Computed values

Calculations on Mg4MnB10 in P6/mmm with r²SCAN yield a mean atomic volume of 9 Å³ per atom.

Calculations on antifluorite rubidium oxide with HSE06 yield a calculated min. direct gap of 3.37 eV.